Calculated properties

| compound | space group | theory | result |
|---|---|---|---|
| RbNaNpF6 | P-31c | r²SCAN+U | absolute difference between majority- and minority-spin VBM energies 2.71 eV; opposite-spin conduction band edge above the CBM 0.25 eV |
| Zr6CuAs2 | P-62m | r²SCAN | mean atomic volume 19.8 A^3/atom |
| La3Co2Cu4 | C2/m | r²SCAN | La 5d projected DOS at the Fermi level (states/eV per La atom) 0.88; La 4f projected DOS at the Fermi level (states/eV per La atom) 0.092; Co 3d projected DOS at the Fermi level (states/eV per Co atom) 0.94; Cu 3d projected DOS at the Fermi level (states/eV per Cu atom) 0.11 |
| VZn2 | Cmcm | r²SCAN | formation enthalpy -0.08 eV per atom |
| W2MoB | Cmcm | r²SCAN | C_abs/V of a small sphere in water (400–700 nm) 10 μm²/μm³; C_abs/V of a small sphere in water (700–1350 nm) 3.8 μm²/μm³ |
| Na3LaTi2Nb2O12 | C2 | r²SCAN | mean atomic volume 11.9 A^3/atom |
| AgCuTiTe3 | C2/m | r²SCAN+rVV10 | mean Bader effective charge QB of Ag 0.03 e; mean Bader effective charge QB of Cu 0.14 e; mean Bader effective charge QB of Ti 1.49 e; mean Bader effective charge QB of Te -0.55 e |
| SrCPH6I3 | Pm | r²SCAN shifted to the HSE06 gap | RI (long-wavelength limit) 1.80; high-frequency dielectric constant 3.24; real part of the complex refractive index at 589 nm 1.85; long-wavelength birefringence 0.033; optical birefringence at 589 nm 0.037; Abbe number Vd 24 |